Simulation summary

Ti₄GaAlN₂(112̄0) (space group P6̄m2) (film thickness 4.5 Å) was studied in PBEsol, where its surface energy per unit area equals 2.39 J m-2.

The (010) surface of Co2PtNi3 (space group Amm2) (7.7 Å film) was studied in optPBE-vdW, where its total magnetic moment per atom equals 0.98 μB/atom.